Relaxed structures from a DFT study of atomic H adsorbed on Rh(211) precovered with 3.7 Si per nm²

They can include metastable forms and reference structures, such as a clean host or a free molecule. Learned potentials proposed many of the starting structures, and made any amorphous part.

A slab (Rh72Si4), relaxed in rev-vdW-DF2 with the first 36 atoms held:
76
Lattice="10.4379 0 0 -2.0876 10.227 0 0 0 25" pbc="T T F"
Rh 9.394 0.852 6
Rh 7.307 2.557 6
Rh 5.219 4.261 6
Rh 3.131 5.966 6
Rh 1.044 7.67 6
Rh -1.044 9.375 6
Rh 3.479 0 6.778
Rh 1.392 1.704 6.778
Rh -0.696 3.409 6.778
Rh 7.654 5.114 6.778
Rh 5.567 6.818 6.778
Rh 3.479 8.523 6.778
Rh 5.915 0.852 7.556
Rh 3.827 2.557 7.556
Rh 1.74 4.261 7.556
Rh -0.348 5.966 7.556
Rh 8.002 7.67 7.556
Rh 5.915 9.375 7.556
Rh 0 0 8.334
Rh 8.35 1.704 8.334
Rh 6.263 3.409 8.334
Rh 4.175 5.114 8.334
Rh 2.088 6.818 8.334
Rh 0 8.523 8.334
Rh 2.436 0.852 9.112
Rh 0.348 2.557 9.112
Rh 8.698 4.261 9.112
Rh 6.611 5.966 9.112
Rh 4.523 7.67 9.112
Rh 2.436 9.375 9.112
Rh 6.959 0 9.89
Rh 4.871 1.704 9.89
Rh 2.783 3.409 9.89
Rh 0.696 5.114 9.89
Rh -1.392 6.818 9.89
Rh 6.959 8.523 9.89
Rh 9.389 0.832 10.592
Rh 7.309 2.534 10.606
Rh 5.209 4.249 10.593
Rh 3.109 5.963 10.606
Rh 1.025 7.661 10.593
Rh -1.05 9.367 10.629
Rh 1.379 1.683 11.436
Rh 9.723 3.391 11.432
Rh 7.639 5.093 11.444
Rh 5.551 6.799 11.444
Rh 3.466 8.5 11.432
Rh 1.373 10.21 11.436
Rh 5.91 0.852 12.197
Rh 3.813 2.539 12.222
Rh 1.74 4.256 12.197
Rh -0.363 5.961 12.198
Rh 7.988 7.652 12.197
Rh 5.914 9.358 12.198
Rh 6.277 3.416 12.931
Rh 4.179 5.128 12.931
Rh 10.423 0.028 12.994
Rh 8.394 1.676 12.953
Rh 2.051 6.854 12.953
Rh 0.031 8.513 12.994
Rh 0.379 2.585 13.743
Rh 2.458 9.41 13.743
Rh 2.404 0.813 13.842
Rh 8.662 4.18 13.873
Rh 6.582 5.93 13.895
Rh 4.451 7.619 13.873
Rh 4.948 1.775 14.55
Rh 2.838 3.498 14.549
Rh 0.679 5.13 14.467
Rh 9.037 6.797 14.472
Rh 6.941 8.509 14.472
Rh 4.89 10.213 14.466
Si 7.319 2.355 14.925
Si 5.162 4.191 14.935
Si 2.931 5.937 14.925
Si -1.18 9.208 14.9

A slab (Rh72Si4), relaxed in rev-vdW-DF2 with the first 36 atoms held:
76
Lattice="10.4379 0 0 -2.0876 10.227 0 0 0 25" pbc="T T F"
Rh 9.394 0.852 6
Rh 7.307 2.557 6
Rh 5.219 4.261 6
Rh 3.131 5.966 6
Rh 1.044 7.67 6
Rh -1.044 9.375 6
Rh 3.479 0 6.778
Rh 1.392 1.704 6.778
Rh -0.696 3.409 6.778
Rh 7.654 5.114 6.778
Rh 5.567 6.818 6.778
Rh 3.479 8.523 6.778
Rh 5.915 0.852 7.556
Rh 3.827 2.557 7.556
Rh 1.74 4.261 7.556
Rh -0.348 5.966 7.556
Rh 8.002 7.67 7.556
Rh 5.915 9.375 7.556
Rh 0 0 8.334
Rh 8.35 1.704 8.334
Rh 6.263 3.409 8.334
Rh 4.175 5.114 8.334
Rh 2.088 6.818 8.334
Rh 0 8.523 8.334
Rh 2.436 0.852 9.112
Rh 0.348 2.557 9.112
Rh 8.698 4.261 9.112
Rh 6.611 5.966 9.112
Rh 4.523 7.67 9.112
Rh 2.436 9.375 9.112
Rh 6.959 0 9.89
Rh 4.871 1.704 9.89
Rh 2.783 3.409 9.89
Rh 0.696 5.114 9.89
Rh -1.392 6.818 9.89
Rh 6.959 8.523 9.89
Rh 9.393 0.837 10.608
Rh 7.292 2.552 10.608
Rh 5.204 4.243 10.587
Rh 3.13 5.951 10.608
Rh 1.03 7.666 10.608
Rh -1.059 9.356 10.587
Rh 1.37 1.688 11.428
Rh 9.727 3.391 11.45
Rh 7.642 5.089 11.428
Rh 5.546 6.801 11.429
Rh 3.464 8.504 11.449
Rh 1.379 10.203 11.428
Rh 5.908 0.83 12.206
Rh 3.828 2.557 12.199
Rh 1.719 4.249 12.206
Rh -0.355 5.943 12.206
Rh 8.002 7.67 12.199
Rh 5.894 9.363 12.205
Rh 8.363 1.719 12.958
Rh 6.242 3.435 12.957
Rh 4.205 5.098 12.957
Rh 2.1 6.833 12.957
Rh -0.021 8.548 12.957
Rh -2.058 10.211 12.956
Rh 2.44 0.858 13.725
Rh 6.616 5.972 13.724
Rh 0.335 2.504 13.88
Rh 8.65 4.238 13.88
Rh 4.51 7.618 13.88
Rh 2.387 9.351 13.881
Rh 7.007 0.059 14.541
Rh 4.866 1.717 14.475
Rh 2.798 3.406 14.475
Rh 0.745 5.174 14.542
Rh 9.041 6.832 14.475
Rh 6.973 8.521 14.475
Si 9.386 0.675 14.921
Si 7.136 2.511 14.921
Si 3.122 5.789 14.921
Si 0.873 7.625 14.921

A slab (Rh72Si4), relaxed in rev-vdW-DF2 with the first 36 atoms held:
76
Lattice="10.4379 0 0 -2.0876 10.227 0 0 0 25" pbc="T T F"
Rh 9.394 0.852 6
Rh 7.307 2.557 6
Rh 5.219 4.261 6
Rh 3.131 5.966 6
Rh 1.044 7.67 6
Rh -1.044 9.375 6
Rh 3.479 0 6.778
Rh 1.392 1.704 6.778
Rh -0.696 3.409 6.778
Rh 7.654 5.114 6.778
Rh 5.567 6.818 6.778
Rh 3.479 8.523 6.778
Rh 5.915 0.852 7.556
Rh 3.827 2.557 7.556
Rh 1.74 4.261 7.556
Rh -0.348 5.966 7.556
Rh 8.002 7.67 7.556
Rh 5.915 9.375 7.556
Rh 0 0 8.334
Rh 8.35 1.704 8.334
Rh 6.263 3.409 8.334
Rh 4.175 5.114 8.334
Rh 2.088 6.818 8.334
Rh 0 8.523 8.334
Rh 2.436 0.852 9.112
Rh 0.348 2.557 9.112
Rh 8.698 4.261 9.112
Rh 6.611 5.966 9.112
Rh 4.523 7.67 9.112
Rh 2.436 9.375 9.112
Rh 6.959 0 9.89
Rh 4.871 1.704 9.89
Rh 2.783 3.409 9.89
Rh 0.696 5.114 9.89
Rh -1.392 6.818 9.89
Rh 6.959 8.523 9.89
Rh 9.379 0.839 10.597
Rh 7.298 2.546 10.637
Rh 5.208 4.244 10.597
Rh 3.118 5.953 10.636
Rh 1.031 7.655 10.606
Rh -1.054 9.359 10.636
Rh 1.373 1.679 11.426
Rh 9.723 3.396 11.443
Rh 7.645 5.093 11.443
Rh 5.545 6.795 11.426
Rh 3.467 8.502 11.424
Rh 1.374 10.212 11.424
Rh 5.911 0.848 12.188
Rh 3.816 2.547 12.194
Rh 1.725 4.252 12.181
Rh -0.353 5.961 12.214
Rh 7.995 7.655 12.181
Rh 5.907 9.362 12.194
Rh 10.412 0.025 12.972
Rh 8.391 1.682 12.988
Rh 6.232 3.445 12.988
Rh 4.204 5.094 12.972
Rh 2.061 6.854 12.986
Rh 0.04 8.505 12.986
Rh 0.391 2.566 13.739
Rh 6.61 6.011 13.739
Rh 2.457 9.403 13.742
Rh 2.387 0.79 13.85
Rh 8.612 4.156 13.943
Rh 4.471 7.611 13.85
Rh 4.851 1.7 14.467
Rh 2.814 3.395 14.467
Rh 0.767 5.111 14.531
Rh 9.029 6.888 14.531
Rh 6.938 8.55 14.467
Rh 4.87 10.207 14.467
Si 7.148 2.364 14.89
Si 3.062 5.831 14.906
Si -1.163 9.28 14.906
Si 9.376 5.093 15.929

A slab (Rh72Si4), relaxed in rev-vdW-DF2 with the first 36 atoms held:
76
Lattice="10.4379 0 0 -2.0876 10.227 0 0 0 25" pbc="T T F"
Rh 9.394 0.852 6
Rh 7.307 2.557 6
Rh 5.219 4.261 6
Rh 3.131 5.966 6
Rh 1.044 7.67 6
Rh -1.044 9.375 6
Rh 3.479 0 6.778
Rh 1.392 1.704 6.778
Rh -0.696 3.409 6.778
Rh 7.654 5.114 6.778
Rh 5.567 6.818 6.778
Rh 3.479 8.523 6.778
Rh 5.915 0.852 7.556
Rh 3.827 2.557 7.556
Rh 1.74 4.261 7.556
Rh -0.348 5.966 7.556
Rh 8.002 7.67 7.556
Rh 5.915 9.375 7.556
Rh 0 0 8.334
Rh 8.35 1.704 8.334
Rh 6.263 3.409 8.334
Rh 4.175 5.114 8.334
Rh 2.088 6.818 8.334
Rh 0 8.523 8.334
Rh 2.436 0.852 9.112
Rh 0.348 2.557 9.112
Rh 8.698 4.261 9.112
Rh 6.611 5.966 9.112
Rh 4.523 7.67 9.112
Rh 2.436 9.375 9.112
Rh 6.959 0 9.89
Rh 4.871 1.704 9.89
Rh 2.783 3.409 9.89
Rh 0.696 5.114 9.89
Rh -1.392 6.818 9.89
Rh 6.959 8.523 9.89
Rh 9.371 0.855 10.606
Rh 7.282 2.557 10.611
Rh 5.225 4.237 10.611
Rh 3.139 5.944 10.606
Rh 1.037 7.654 10.588
Rh -1.059 9.365 10.588
Rh 1.374 1.686 11.445
Rh 9.731 3.386 11.434
Rh 7.639 5.095 11.426
Rh 5.546 6.802 11.434
Rh 3.465 8.501 11.445
Rh 1.374 10.205 11.438
Rh 5.902 0.842 12.193
Rh 3.82 2.542 12.193
Rh 1.727 4.239 12.204
Rh -0.348 5.958 12.208
Rh 7.995 7.668 12.208
Rh 5.896 9.358 12.204
Rh 10.427 0.026 12.932
Rh 2.115 6.813 12.932
Rh 0.005 8.528 12.909
Rh 8.303 1.745 12.967
Rh 6.263 3.409 13.035
Rh 4.225 5.075 12.967
Rh 8.694 4.287 13.727
Rh 6.637 5.967 13.727
Rh 2.392 0.794 13.879
Rh 0.288 2.532 13.878
Rh 4.511 7.606 13.878
Rh 2.388 9.32 13.879
Rh 4.831 1.656 14.432
Rh 2.785 3.374 14.466
Rh 0.77 5.167 14.545
Rh -1.322 6.904 14.548
Rh 6.996 8.606 14.545
Rh 4.837 10.222 14.466
Si 9.183 0.828 14.922
Si 3.15 5.754 14.922
Si 1.003 7.571 14.935
Si -1.133 9.315 14.935

A slab (HRh72Si4), relaxed in rev-vdW-DF2 with the first 36 atoms held:
77
Lattice="10.4379 0 0 -2.0876 10.227 0 0 0 22.5" pbc="T T F"
Rh 9.394 0.852 6
Rh 7.307 2.557 6
Rh 5.219 4.261 6
Rh 3.131 5.966 6
Rh 1.044 7.67 6
Rh -1.044 9.375 6
Rh 3.479 0 6.778
Rh 1.392 1.704 6.778
Rh -0.696 3.409 6.778
Rh 7.654 5.114 6.778
Rh 5.567 6.818 6.778
Rh 3.479 8.523 6.778
Rh 5.915 0.852 7.556
Rh 3.827 2.557 7.556
Rh 1.74 4.261 7.556
Rh -0.348 5.966 7.556
Rh 8.002 7.67 7.556
Rh 5.915 9.375 7.556
Rh 0 0 8.334
Rh 8.35 1.704 8.334
Rh 6.263 3.409 8.334
Rh 4.175 5.114 8.334
Rh 2.088 6.818 8.334
Rh 0 8.523 8.334
Rh 2.436 0.852 9.112
Rh 0.348 2.557 9.112
Rh 8.698 4.261 9.112
Rh 6.611 5.966 9.112
Rh 4.523 7.67 9.112
Rh 2.436 9.375 9.112
Rh 6.959 0 9.89
Rh 4.871 1.704 9.89
Rh 2.783 3.409 9.89
Rh 0.696 5.114 9.89
Rh -1.392 6.818 9.89
Rh 6.959 8.523 9.89
Rh 9.393 0.839 10.607
Rh 7.294 2.553 10.607
Rh 5.203 4.243 10.587
Rh 3.131 5.952 10.609
Rh 1.03 7.667 10.609
Rh -1.059 9.356 10.587
Rh 1.371 1.688 11.428
Rh 9.731 3.395 11.446
Rh 7.642 5.09 11.428
Rh 5.543 6.802 11.429
Rh 1.381 10.201 11.429
Rh 3.464 8.504 11.453
Rh 5.907 0.831 12.206
Rh 3.829 2.555 12.197
Rh 1.72 4.25 12.206
Rh -0.355 5.944 12.206
Rh 8 7.671 12.197
Rh 5.896 9.363 12.206
Rh 8.365 1.722 12.953
Rh 6.242 3.435 12.952
Rh 4.207 5.098 12.956
Rh 2.097 6.829 12.956
Rh -0.021 8.551 12.956
Rh -2.058 10.212 12.952
Rh 2.44 0.86 13.724
Rh 6.618 5.971 13.724
Rh 0.332 2.505 13.88
Rh 8.65 4.235 13.88
Rh 4.514 7.591 13.922
Rh 2.36 9.35 13.922
Rh 4.862 1.737 14.477
Rh 2.794 3.399 14.473
Rh 0.746 5.174 14.55
Rh 9.034 6.826 14.473
Rh 6.992 8.52 14.477
Rh 7.031 0.088 14.565
Si 9.397 0.679 14.919
Si 7.136 2.524 14.919
Si 3.118 5.761 14.917
Si 0.846 7.616 14.917
H 3.787 8.899 15.02

A slab (HRh72Si4), relaxed in rev-vdW-DF2 with the first 36 atoms held:
77
Lattice="10.4379 0 0 -2.0876 10.227 0 0 0 22.5" pbc="T T F"
Rh 9.394 0.852 6
Rh 7.307 2.557 6
Rh 5.219 4.261 6
Rh 3.131 5.966 6
Rh 1.044 7.67 6
Rh -1.044 9.375 6
Rh 3.479 0 6.778
Rh 1.392 1.704 6.778
Rh -0.696 3.409 6.778
Rh 7.654 5.114 6.778
Rh 5.567 6.818 6.778
Rh 3.479 8.523 6.778
Rh 5.915 0.852 7.556
Rh 3.827 2.557 7.556
Rh 1.74 4.261 7.556
Rh -0.348 5.966 7.556
Rh 8.002 7.67 7.556
Rh 5.915 9.375 7.556
Rh 0 0 8.334
Rh 8.35 1.704 8.334
Rh 6.263 3.409 8.334
Rh 4.175 5.114 8.334
Rh 2.088 6.818 8.334
Rh 0 8.523 8.334
Rh 2.436 0.852 9.112
Rh 0.348 2.557 9.112
Rh 8.698 4.261 9.112
Rh 6.611 5.966 9.112
Rh 4.523 7.67 9.112
Rh 2.436 9.375 9.112
Rh 6.959 0 9.89
Rh 4.871 1.704 9.89
Rh 2.783 3.409 9.89
Rh 0.696 5.114 9.89
Rh -1.392 6.818 9.89
Rh 6.959 8.523 9.89
Rh 9.393 0.839 10.609
Rh 7.291 2.552 10.606
Rh 5.202 4.242 10.586
Rh 3.13 5.951 10.606
Rh 1.03 7.665 10.607
Rh -1.059 9.355 10.584
Rh 1.372 1.69 11.425
Rh 9.726 3.393 11.448
Rh 7.638 5.088 11.426
Rh 5.542 6.802 11.43
Rh 1.378 10.199 11.427
Rh 3.467 8.502 11.454
Rh 5.91 0.827 12.207
Rh 3.826 2.553 12.195
Rh 1.718 4.25 12.205
Rh -0.36 5.942 12.202
Rh 7.998 7.67 12.196
Rh 5.897 9.36 12.206
Rh -2.056 10.212 12.949
Rh 8.361 1.721 12.956
Rh 6.239 3.432 12.952
Rh 4.205 5.096 12.955
Rh 2.097 6.832 12.955
Rh -0.025 8.546 12.953
Rh 2.437 0.858 13.722
Rh 6.621 5.962 13.716
Rh 0.334 2.506 13.879
Rh 8.648 4.238 13.879
Rh 4.478 7.589 13.932
Rh 2.372 9.358 13.87
Rh 4.864 1.719 14.471
Rh 2.794 3.399 14.473
Rh 0.738 5.171 14.54
Rh 9.039 6.836 14.471
Rh 6.992 8.523 14.508
Rh 7.008 0.075 14.576
Si 9.394 0.681 14.907
Si 7.133 2.521 14.921
Si 3.104 5.769 14.918
Si 0.867 7.625 14.918
H 5.291 8.538 15.244

A slab (HRh72Si4), relaxed in rev-vdW-DF2 with the first 36 atoms held:
77
Lattice="10.4379 0 0 -2.0876 10.227 0 0 0 22.5" pbc="T T F"
Rh 9.394 0.852 6
Rh 7.307 2.557 6
Rh 5.219 4.261 6
Rh 3.131 5.966 6
Rh 1.044 7.67 6
Rh -1.044 9.375 6
Rh 3.479 0 6.778
Rh 1.392 1.704 6.778
Rh -0.696 3.409 6.778
Rh 7.654 5.114 6.778
Rh 5.567 6.818 6.778
Rh 3.479 8.523 6.778
Rh 5.915 0.852 7.556
Rh 3.827 2.557 7.556
Rh 1.74 4.261 7.556
Rh -0.348 5.966 7.556
Rh 8.002 7.67 7.556
Rh 5.915 9.375 7.556
Rh 0 0 8.334
Rh 8.35 1.704 8.334
Rh 6.263 3.409 8.334
Rh 4.175 5.114 8.334
Rh 2.088 6.818 8.334
Rh 0 8.523 8.334
Rh 2.436 0.852 9.112
Rh 0.348 2.557 9.112
Rh 8.698 4.261 9.112
Rh 6.611 5.966 9.112
Rh 4.523 7.67 9.112
Rh 2.436 9.375 9.112
Rh 6.959 0 9.89
Rh 4.871 1.704 9.89
Rh 2.783 3.409 9.89
Rh 0.696 5.114 9.89
Rh -1.392 6.818 9.89
Rh 6.959 8.523 9.89
Rh 9.394 0.837 10.608
Rh 7.292 2.553 10.608
Rh 5.206 4.243 10.587
Rh 3.13 5.952 10.608
Rh 1.031 7.667 10.608
Rh -1.059 9.357 10.587
Rh 1.371 1.684 11.431
Rh 9.728 3.39 11.448
Rh 7.648 5.096 11.421
Rh 5.544 6.802 11.43
Rh 1.378 10.203 11.436
Rh 3.461 8.508 11.456
Rh 5.906 0.829 12.21
Rh 3.828 2.557 12.2
Rh 1.721 4.247 12.203
Rh -0.354 5.943 12.204
Rh 8.001 7.67 12.198
Rh 5.892 9.365 12.209
Rh 6.247 3.441 12.949
Rh 8.363 1.72 12.955
Rh 4.204 5.098 12.955
Rh 2.103 6.831 12.958
Rh -0.026 8.541 12.952
Rh -2.057 10.209 12.956
Rh 2.419 0.868 13.744
Rh 6.615 5.968 13.721
Rh 0.332 2.509 13.875
Rh 8.649 4.237 13.879
Rh 4.514 7.619 13.882
Rh 2.381 9.309 13.934
Rh 4.892 1.754 14.49
Rh 2.795 3.42 14.478
Rh 0.74 5.163 14.538
Rh 9.034 6.826 14.476
Rh 6.974 8.516 14.474
Rh 7.024 0.065 14.55
Si 9.389 0.673 14.918
Si 7.148 2.524 14.919
Si 3.125 5.791 14.921
Si 0.861 7.588 14.915
H 3.764 0.373 14.999

A slab (HRh72Si4), relaxed in rev-vdW-DF2 with the first 36 atoms held:
77
Lattice="10.4379 0 0 -2.0876 10.227 0 0 0 22.5" pbc="T T F"
Rh 9.394 0.852 6
Rh 7.307 2.557 6
Rh 5.219 4.261 6
Rh 3.131 5.966 6
Rh 1.044 7.67 6
Rh -1.044 9.375 6
Rh 3.479 0 6.778
Rh 1.392 1.704 6.778
Rh -0.696 3.409 6.778
Rh 7.654 5.114 6.778
Rh 5.567 6.818 6.778
Rh 3.479 8.523 6.778
Rh 5.915 0.852 7.556
Rh 3.827 2.557 7.556
Rh 1.74 4.261 7.556
Rh -0.348 5.966 7.556
Rh 8.002 7.67 7.556
Rh 5.915 9.375 7.556
Rh 0 0 8.334
Rh 8.35 1.704 8.334
Rh 6.263 3.409 8.334
Rh 4.175 5.114 8.334
Rh 2.088 6.818 8.334
Rh 0 8.523 8.334
Rh 2.436 0.852 9.112
Rh 0.348 2.557 9.112
Rh 8.698 4.261 9.112
Rh 6.611 5.966 9.112
Rh 4.523 7.67 9.112
Rh 2.436 9.375 9.112
Rh 6.959 0 9.89
Rh 4.871 1.704 9.89
Rh 2.783 3.409 9.89
Rh 0.696 5.114 9.89
Rh -1.392 6.818 9.89
Rh 6.959 8.523 9.89
Rh 9.389 0.834 10.607
Rh 7.29 2.554 10.608
Rh 5.196 4.248 10.598
Rh 3.125 5.949 10.618
Rh 1.035 7.659 10.62
Rh -1.057 9.355 10.585
Rh 1.37 1.687 11.428
Rh 9.725 3.391 11.448
Rh 7.644 5.086 11.425
Rh 5.545 6.798 11.423
Rh 3.457 8.502 11.444
Rh 1.378 10.202 11.423
Rh 5.904 0.831 12.204
Rh 3.829 2.556 12.191
Rh 1.722 4.251 12.195
Rh -0.354 5.947 12.198
Rh 8.005 7.666 12.194
Rh 5.907 9.378 12.192
Rh 8.359 1.721 12.949
Rh -2.053 10.21 12.947
Rh 6.235 3.435 12.956
Rh 4.21 5.107 13.01
Rh 2.123 6.832 13.019
Rh -0.018 8.538 12.958
Rh 2.439 0.834 13.721
Rh 6.612 5.971 13.718
Rh 4.56 7.682 13.781
Rh 0.321 2.49 13.882
Rh 8.636 4.231 13.886
Rh 2.395 9.355 13.872
Rh 2.753 3.352 14.446
Rh 7.014 0.07 14.54
Rh 4.862 1.721 14.473
Rh 0.702 5.122 14.518
Rh 9.033 6.82 14.472
Rh 6.99 8.531 14.468
Si 9.387 0.678 14.917
Si 7.133 2.514 14.918
Si 0.848 7.606 14.921
Si 3.035 5.666 14.976
H 3.505 6.26 16.276
